| crystal | symmetry | case | functional | remark | result |
|---|---|---|---|---|---|
| Cr–Hf pair (neutral atoms, isolated) | - | spin treatment: unrestricted, state: lowest found | scalar-relativistic r2SCAN | - | expectation value of S² (1.3 Å apart) 0.00; expectation value of S² (1.4 Å apart) 0.00; expectation value of S² (1.5 Å apart) 2.01; expectation value of S² (1.6 Å apart) 2.04; expectation value of S² (1.8 Å apart) 2.41; expectation value of S² (2 Å apart) 6.26 |
| O vacancy with added H near the interface of SiO2 on the polar faces of GaN | - | amorphous SiO2 on GaN(0001) (Ga face), interface no. 1, 0.7 Å from the interface into the SiO2 | HSE06 hybrid DFT | one site in one model; not checked against measurements | binding energy (positive if bound) relative to interstitial H 3.9 Å into the amorphous SiO2 (Fermi level at mid-gap of GaN) -0.26 eV |
| bixbyite indium oxide | Ia-3 | Br diffusing interstitially, path: the lowest for long-range travel, charge +1 | HSE06 hybrid DFT | a rival form or path lies close; not checked against measurements | lowest principal value of the saddle's elastic dipole less the ground state's orientation average (positive if it expands the crystal) -4.8 eV; middle principal value of the saddle's elastic dipole less the ground state's orientation average (positive if it expands the crystal) -1.1 eV; highest principal value of the saddle's elastic dipole less the ground state's orientation average (positive if it expands the crystal) 8.1 eV |
| unsupported 8-cation-layer ZrO2 (-101) slab cleaved from the monoclinic P21/c phase | - | adsorbate density 3 HF/35 Å² on each face | r2SCAN on r2SCAN+rVV10 geometries | not checked against measurements | surface energy (mean of both faces, relative to the crystal and free HF at 0 K) -1.06 J/m2; energy relative to the bulk monoclinic (P21/c) phase and free HF at 0 K -291.4 meV per cation; energy change from the bare film (per HF taken up, negative if favorable) -1.856 eV |
| amorphous gallium zinc oxide with an atomic Ga:Zn ratio of 1:2 | - | O atom (bonded to 2 Ga and 1 Zn; 3.25 Å from the defect) at an O vacancy holding one H (charge -1; as H on metal; the missing O was bonded to 4 Zn; nearest metals Zn at 1.6 Å, Zn at 1.8 Å, Zn at 1.9 Å, Zn at 2.1 Å and Zn at 2.9 Å) | HSE06 on r2SCAN geometries | such values missed their lab check; a learned potential made the glass; it may ionize in a larger cell; metals trap two of the electrons, and in HSE06 such forms are almost never as stable as charge +1 | quadrupole coupling C_Q of ¹⁷O 5.36 MHz |
| conversion of adsorbed WOCl4 and adsorbed boron into adsorbed WOCl3 and adsorbed BCl on W(110) | - | - | r2SCAN+rVV10//rev-vdW-DF2 | the same calculation in rev-vdW-DF2 missed its lab check; the barrier may be far too high, as the path may not begin at the reactant's lowest pose | activation barrier from the separately adsorbed reactants 0.73 eV |
| pristine Ru(0001) | - | reaction Hf(NMe2)4 → C8H23HfN4* + H* (by C-H scission; Hf(NMe2)4 = tetrakis(dimethylamido)hafnium) at a full inhibitor layer of butanethiol (bound by BuSH → C4H9S* + ½ H2; 5.7 per nm²), less one molecule per cell,, 1.57 nm² surface unit cell | optB88-vdW//r2SCAN+rVV10 | not checked against measurements; a product has no bond to the surface, and might desorb | reaction energy (from the separated reactants to the adsorbed products) 0.42 eV |
| pristine Cu(111) | - | tricarbonyl(trimethylenemethane)ruthenium adsorbed on a full inhibitor layer of ethanol (bound by EtOH → C2H5O* + ½ H2; 4.7 per nm²), less one molecule per cell,, 1.48 nm² surface unit cell | r2SCAN+rVV10 | not checked against measurements; the inhibitors move aside, over an unknown barrier | molecular adsorption energy (negative if bound) -0.61 eV |
| Fe-doped polar orthorhombic ZrO2 (Pca2₁) with Fe on 6.25% of cation sites and charge-compensating vacancies on 1.56% of O sites | - | at zero stress, one Zr30Fe2O63 SQS realization, spatially uniform switching, roles of polar and spacer layers exchanged | r2SCAN+rVV10 | not checked against measurements | switching barrier 36.1 meV per formula unit; energy of the reversed state relative to the start, with the dopants left in place 18.0 meV per formula unit; spontaneous polarization (half the charge switched along c) 47.5 μC/cm² |
| metathesis reaction RuCl2(CO)3 + Si2H6 → RuHCl(CO)3 + SiH3SiH2Cl in the gas phase | - | - | r2SCAN-D4//ωB97X-D3(BJ) | not checked against measurements | reaction enthalpy at 298 K -60.0 kJ/mol |
| Li–Cr pair (neutral atoms, isolated) | - | lowest-energy state found, with respect to the isolated atoms | scalar-relativistic LDA | not checked against measurements | interaction energy (1.3 Å apart) 4.999 eV; interaction energy (1.4 Å apart) 3.370 eV; interaction energy (1.5 Å apart) 2.204 eV; interaction energy (1.6 Å apart) 1.318 eV; interaction energy (1.8 Å apart) 0.088 eV; interaction energy (2 Å apart) -0.638 eV |
| second intermediate in the aqueous cleavage of the Si-O bond of Si(OCH3)2(CH2OC(O)(CH2CH2CH3))-OCH3 by acid hydrolysis with H3O⁺ | - | 3 further explicit waters, etchant at 1 mol/L, associative path; at this point: adduct | ωB97M-V/SMD//B3LYP-D4 | - | Si-O Wiberg bond order (bond to the leaving group) 0.39; intrinsic atomic orbital charge on the central Si 1.74 e; intrinsic atomic orbital charge on the leaving O -0.56 e |
| bare, unpassivated NiSi(010) (space group No. 62, Pnma setting, b shortest) | - | Cl atom (bonded to Al) of intact adsorbed AlCl3, surface coverage 0.89 nm⁻² | r2SCAN on r2SCAN+rVV10 geometries | the thin slab distorts; the surface is metastable, as it has a lower form | Bader charge of Cl (ground state) -0.80 e |
| GaN in the NaCl (B1) structure containing 41.7% scandium on the metal sites | - | relaxed lattice parameters and positions (zero stress), one Ga28Sc20N48 SQS, no configurational averaging | r2SCAN+rVV10 | the same calculation in HSE06 missed its lab check | computed band gap (counting any defect levels) 1.96 eV |
| amorphous indium gallium zinc oxide with an atomic ratio of In:Ga:Zn = 4:1:1 | - | In atom (bonded to 5 O; to 4 O without the defect; 3.70 Å from the defect) at an O vacancy holding two H (charge 0; as two H on metals; the missing O was bonded to 4 In; nearest metals In at 2.2 Å, In at 2.2 Å, In at 2.2 Å, In at 2.3 Å and In at 3.7 Å) | HSE06 on r2SCAN geometries | such values missed their lab check, which had only other elements; a learned potential made the glass; includes a lasting rearrangement of the glass | quadrupole coupling C_Q of ¹¹⁵In 230 MHz |
| orthorhombic Y3Ge5 | - | after r2SCAN structural relaxation, unit cell with a < c < b | r2SCAN + Boltzmann transport with a constant mean free path | not checked against measurements | transverse orbital magnetoresistance Δρ/ρ (averaged over three axes, with field times mean free path at 100 T nm) 3.6 %; transverse orbital magnetoresistance Δρ/ρ (averaged over three axes, with field times mean free path at 1000 T nm) 75 %; longitudinal orbital magnetoresistance Δρ/ρ (averaged over three axes, with field times mean free path at 100 T nm) 1.2 %; longitudinal orbital magnetoresistance Δρ/ρ (averaged over three axes, with field times mean free path at 1000 T nm) 16 % |
| overall ALD reaction Mo(PF3)6(g) + 18 HCOOH(g) → Mo(s) + 18 CO2(g) + 6 PH3(g) + 18 HF(g) | - | - | ωB97M-V with measured sublimation enthalpies | this method missed its lab check | reaction enthalpy at 298 K 9.90 eV |
| GaAs (gallium arsenide) | - | vacancy on the As sublattice adjacent to Si at the As position, q = +2 | r2SCAN meta-GGA | such values missed their lab check; one k-point can split like atoms by about 0.3 eV | initial-state As 3d binding-energy shift from the perfect crystal (one atom 3.5 Å from the defect's centre, the lower in value of 2 sorts there) 0.44 eV; initial-state As 3d binding-energy shift from the perfect crystal (mean over 2 atoms 3.5 Å from the defect's centre, the higher in value of 2 sorts there) 0.52 eV; initial-state As 3d binding-energy shift from the perfect crystal (mean over 2 atoms 4.5 Å from the defect's centre) 0.28 eV; initial-state As 3d binding-energy shift from the perfect crystal (mean over 2 atoms 5.3 Å from the defect's centre, the lower in value of 2 sorts there) 0.20 eV; initial-state As 3d binding-energy shift from the perfect crystal (mean over 2 atoms 5.3 Å from the defect's centre, the higher in value of 2 sorts there) 0.61 eV; initial-state As 3d binding-energy shift from the perfect crystal (mean over 2 atoms 5.4 Å from the defect's centre) 0.61 eV |
| elementary step AlH2Cl* → AlH2* + Cl* at the Al/Co-terminated (110) surface of CoAl | - | - | optB88-vdW//rev-vdW-DF2 | this method puts whole depositions too far uphill | reaction energy (each species adsorbed separately) 0.49 eV |
| hydroxylated monoclinic HfO2(-111), with 2.3 terminal OH and 2.3 bridging OH per nm² | - | surface Hf atom (bonded to 7 O; 1.6 Å below the adsorbate-free surface's top heavy atom) beside reacted SiMe3Cl (split into C3H9Si (on O) and Cl (on Hf)), coverage 0.76 per nm² | r2SCAN on r2SCAN+rVV10 geometries | other products may be lower | Bader charge of Hf (ground state) 2.69 e; Bader charge of Hf (with the core hole, counting its charge) 2.84 e |
| exchange reaction H3PO4 + [TaO(OH)4(H2O)]⁻ ⇌ H2O + [Ta(HPO4)(OH)4(H2O)]⁻ in aq. solution | - | ligand, in any protonation state: phosphate | PBE0-D3(BJ)/SMD//B3LYP-D4 with 12 explicit outer waters | not checked against measurements, and ωB97M-V/SMD's mean absolute error on binding constants is 1.8 log units | log10 of the equilibrium constant at 25 °C 6.1 |
| NH2/NH-terminated a-Si3N4 with 3.4 HCl/nm² adsorbed (rearranged structure) | - | surface unit cell of 1.16 nm² | r2SCAN+rVV10 | a rebuilt layer, which a real surface needn't reach; one patch of a glass that a learned potential made | shift of the vacuum level from the unmodified surface (against the potential deep in the slab) 0.69 eV |
| amorphous indium zinc oxide with an atomic In:Zn ratio of 1:2 | - | O atom (bonded to 2 In and 2 Zn; 2.67 Å from the defect) at an O vacancy holding one H (charge -1; as H on metal; the missing O was bonded to 1 In and 2 Zn; nearest metals Zn at 1.8 Å, Zn at 2.0 Å, In at 2.2 Å, In at 3.2 Å and Zn at 3.3 Å) | r2SCAN meta-GGA | such values missed their lab check; a learned potential made the glass; it may ionize in a larger cell; metals trap two of the electrons, and in HSE06 such forms are almost never as stable as charge +1 | quadrupole coupling C_Q of ¹⁷O 2.13 MHz; field-gradient asymmetry η 0.32 |
| an N vacancy near the interface of Si3N4 on the polar faces of GaN | - | 1.4 Å into the amorphous Si3N4 from interface 2, the N face, (000-1), of GaN against Si3N4, at a site bonded to 3 Si, Fermi level at the VBM of GaN, against N2 molecules | r2SCAN meta-GGA | one site in one model; not checked against measurements | formation energy (charge +1) 0.79 eV; formation energy (charge 0) 3.41 eV |